Q: What does DFT-r2SCAN give for Mg6AlGe in P4/mmm, no. 123?
A: The density of states within about 0.2 eV of the Fermi level is 0.400 states/eV per atom.

Q: What does rev-vdW-DF2 give for Mg5PdAl in P4/mmm, no. 123 (in the unit cell of Mg5PdIn)?
A: The density of states within about 0.2 eV of the Fermi level is 0.329 states/eV per atom.

Task: estimate the DFT-PBEsol result for V2Fe in P-3m1, no. 164 (at 7.5 GPa).
Answer: density of states within about 0.2 eV of the Fermi level 0.566 states/eV per atom

Task: estimate the DFT-HSE06 result for CaAuZn2Pb in I4mm.
Answer: density of states within about 0.2 eV of the Fermi level 0.387 states/eV per atom and elastic constant C44 20.72 GPa